According to LAK, gamma-TiCu ((001) biaxial strain, ε = +2.25%) has a density of states within about 0.2 eV of the Fermi level of 0.514 states/eV per atom and a mean Fermi velocity of 4.090 10⁵ m/s.

At the DFT-LDA level, 1T-PtSe2 shows a density of states within about 0.2 eV of the Fermi level of 0.252 states/eV per atom and a mean Fermi velocity of 4.863 10⁵ m/s.

At the DFT-LDA level, monoclinic Sc2Bi2As3Br3 (C2/m) shows a density of states within about 0.2 eV of the Fermi level of 0.156 states/eV per atom.

According to GFN1-xTB (tight binding), rhombohedral ZrSi4C3Ge2 (R3m) (9 GPa) (remark: doubtful: this method may have relaxed the cell to another structure than the given one) has a density of states within about 0.2 eV of the Fermi level of 0.445 states/eV per atom.

According to GGA-PBEsol, tetragonal Ba2MnFeO6 (P4/mmm) ((001)-plane biaxial strain: +3%, cell clamped out of plane) has a density of states within about 0.2 eV of the Fermi level of 0.298 states/eV per atom, a spin polarisation near the Fermi level of 66.90 %, a largest spin moment on one atom of 2.764 μB and a mean in-plane stress, positive in tension of 9.399 GPa.

At the LAK level, TaSi4C4Sn (R3m) shows a density of states within about 0.2 eV of the Fermi level of 0.324 states/eV per atom.

According to GGA-PBE, MoO2 (P42/mnm) (on the lattice of VO2) has a density of states within about 0.2 eV of the Fermi level of 0.477 states/eV per atom.

According to r²SCAN, rhombohedral Zr2W2C3 (R3m) ((0001) biaxial strain, ε = +1%) has a density of states within about 0.2 eV of the Fermi level of 0.442 states/eV per atom, an energy relative to the unstrained cell of 3.589 meV/atom and a mean in-plane stress, positive in tension of 4.338 GPa.

According to r²SCAN, WC-type NbN (12 GPa) has a density of states within about 0.2 eV of the Fermi level of 0.089 states/eV per atom.

At the r²SCAN level, orthorhombic RuCuAl4 (Cmmm) ((100)-plane biaxial strain: -1.5%, cell clamped out of plane) shows a density of states within about 0.2 eV of the Fermi level of 0.286 states/eV per atom, an energy relative to the unstrained cell of 7.061 meV/atom and a mean in-plane stress, positive in tension of -5.608 GPa.

At the GGA-PBEsol level, rock-salt HfC (Fm-3m) (at 3 GPa) shows a density of states within about 0.2 eV of the Fermi level of 0.143 states/eV per atom, a shear modulus (Hill average) of 195.4 GPa, a Young's modulus (Hill average) of 471.5 GPa, an elastic constant C11 of 581.4 GPa, an elastic constant C12 of 110.6 GPa and an elastic constant C44 of 172.5 GPa. Experimentally, HfC (B1 NaCl, Fm-3m) at ambient pressure has a C11 of 500 GPa (298 K), a C12 of 114 GPa (298 K) and a C44 of 180 GPa (298 K). Experimentally, HfC (Fm-3m) at ambient pressure has a Young's modulus of 480 GPa (ceramic). Experimentally, HfC (NaCl type, Fm-3m) at ambient pressure has a shear modulus of 182 GPa (298 K, sample density 11.94 g/cm3, not fully dense).

According to r²SCAN+rVV10, monoclinic AgAuSn6Bi2 (C2) has a density of states within about 0.2 eV of the Fermi level of 0.449 states/eV per atom.

At the r²SCAN level, Au5Sn (R32) (+1.5% biaxial strain in the (0001) plane, other dimensions held) shows a density of states within about 0.2 eV of the Fermi level of 0.281 states/eV per atom.

At the GGA-PBE level, orthorhombic La2PtAlSi2 (Imm2) shows a density of states within about 0.2 eV of the Fermi level of 0.643 states/eV per atom.

At the GGA-PBE level, cubic Rh2CdSn (Fm-3m) (2.5 GPa) shows a density of states within about 0.2 eV of the Fermi level of 0.597 states/eV per atom and a mean Fermi velocity of 3.865 10⁵ m/s.

At the GGA-PBE level, hexagonal Cd3Al (P-6m2) (at the lattice parameters of In3Al) (remark: doubtful) shows a density of states within about 0.2 eV of the Fermi level of 0.381 states/eV per atom and a mean Fermi velocity of 11.23 10⁵ m/s.

At the GGA-PBE level, orthorhombic TiMo3N2 (Imm2) ((001) biaxial strain, ε = +1%) shows a density of states within about 0.2 eV of the Fermi level of 0.413 states/eV per atom, an energy relative to the unstrained cell of 3.969 meV/atom and a mean in-plane stress, positive in tension of 5.348 GPa.

At the GGA-PBEsol level, AgCuNiBi (F-43m) shows a density of states within about 0.2 eV of the Fermi level of 0.363 states/eV per atom, a mean Fermi velocity of 5.876 10⁵ m/s, an elastic constant C11 of 114.0 GPa, an elastic constant C12 of 112.4 GPa and an elastic constant C44 of 0.19 GPa.

At the GGA-PBEsol level, rhombohedral Ni3Fe (R-3m) (-2% [11-20] uniaxial strain) shows a density of states within about 0.2 eV of the Fermi level of 1.225 states/eV per atom, a mean Fermi velocity of 2.698 10⁵ m/s, a spin polarisation near the Fermi level of -61.00 %, a largest spin moment on one atom of 2.331 μB, an energy relative to the unstrained cell of 3.829 meV/atom and a uniaxial stress, positive in tension of -5.886 GPa. In the lab, unstrained Ni3Fe (Cu3Au type (L1_2), Pm-3m) shows an ordered moment of 2.97 μB (for Fe, 298 K, neutron diffraction and magnetization).

According to r²SCAN, tetragonal LiAsSe2 (P4/mmm) (remark: doubtful) has a density of states within about 0.2 eV of the Fermi level of 0.133 states/eV per atom.

At the GGA-PBE level, rock-salt NbC ((111) biaxial strain, ε = -3%) shows a density of states within about 0.2 eV of the Fermi level of 0.360 states/eV per atom, a mean Fermi velocity of 8.116 10⁵ m/s, an energy relative to the unstrained cell of 38.48 meV/atom and a mean in-plane stress, positive in tension of -19.09 GPa.

According to DFT-LDA, monoclinic VPtSe2Te2 (P2/m) has a density of states within about 0.2 eV of the Fermi level of 0.627 states/eV per atom, a spin polarisation near the Fermi level of 45.42 % and a largest spin moment on one atom of 1.312 μB.

According to GGA-PBE, tetragonal PtCu5 (P4/mmm) has a density of states within about 0.2 eV of the Fermi level of 0.359 states/eV per atom.

According to GGA-PBE, orthorhombic TiMoSi4 (F222) has a density of states within about 0.2 eV of the Fermi level of 0.361 states/eV per atom.

According to GGA-PBEsol, monoclinic W3Ta (P2/m) has a density of states within about 0.2 eV of the Fermi level of 0.348 states/eV per atom and a mean Fermi velocity of 7.792 10⁵ m/s.

At the r²SCAN level, monoclinic GeCSi6 (Pm) ((001) biaxial strain, ε = -4.5%) shows a density of states within about 0.2 eV of the Fermi level of 0.149 states/eV per atom.

According to GGA-PBE, cubic LuI2 (Fm-3m) has a density of states within about 0.2 eV of the Fermi level of 0.796 states/eV per atom and a mean Fermi velocity of 4.229 10⁵ m/s.

At the GGA-PBEsol level, tetragonal Ti2Ta2Ru5Ni (P4mm) (-3.6% [100] uniaxial strain) shows a density of states within about 0.2 eV of the Fermi level of 0.764 states/eV per atom, a spin polarisation near the Fermi level of -16.87 %, a largest spin moment on one atom of 0.343 μB, an energy relative to the unstrained cell of 16.36 meV/atom and a uniaxial stress, positive in tension of -10.04 GPa.

At the TPSS level, rhombohedral SnSiGe2 (R-3m) ((0001)-plane biaxial strain: +2.25%, cell clamped out of plane) shows a density of states within about 0.2 eV of the Fermi level of 0.152 states/eV per atom.

At the GGA-PBE level, monoclinic FeMoPBi (Pm) shows a density of states within about 0.2 eV of the Fermi level of 0.816 states/eV per atom, a spin polarisation near the Fermi level of -7.44 % and a largest spin moment on one atom of 1.247 μB.

At the rSCAN level, CuGaO2 (P3m1) shows a density of states within about 0.2 eV of the Fermi level of 0.334 states/eV per atom, a mean Fermi velocity of 1.713 10⁵ m/s, a spin polarisation near the Fermi level of -57.08 % and a largest spin moment on one atom of 0.180 μB.

According to GGA-PBEsol, rhombohedral SnSi3 (R3m) (at the lattice parameters of GeSi3) has a density of states within about 0.2 eV of the Fermi level of 0.120 states/eV per atom.